Calculated properties

At the PW91 level, Bi2SeSCl2 [Pmc21] (remark: doubtful: it includes the strain energy of another functional's geometry) shows an energy of mixing from BiSCl and BiSeCl in the Pnma structure of 2.540 meV/atom.